First-principles data

crystal & space group & theory & result \\
\hline
ordered Cd0.75Zn0.25Se0.75Te0.25 & Cm & HISS & calculated smallest direct gap 1.666 eV \\
TiTa3Nb2C3 (titanium tantalum niobium carbide) & P3m1 & HSE12 & density of states within about 0.4 eV of the Fermi level 0.295 states/eV per atom \\